{"formula": "ordered MoSe0.5Te1.5", "case": "two-dimensional (2D) nanosheet", "xc": "optB88-vdW", "remark": "doubtful", "valence band maximum below the vacuum level [eV]": 5.05}
{"formula": "bismuth sulfide (Bi2S3)", "case": "two-dimensional (2D) nanosheet", "xc": "HSE06@PBE", "valence band maximum below the vacuum level [eV]": 6.86}
{"formula": "MoSTe", "case": "two-dimensional (2D) nanosheet, both in-plane lattice constants changed by -2%", "xc": "r²SCAN", "remark": "doubtful", "valence band maximum below the vacuum level [eV]": 4.62}
{"formula": "PbSnO2", "case": "two-dimensional (2D) nanosheet, -1.5% uniaxial strain along the shortest lattice vector", "xc": "HSE", "remark": "doubtful", "valence band maximum below the vacuum level [eV]": 6.33}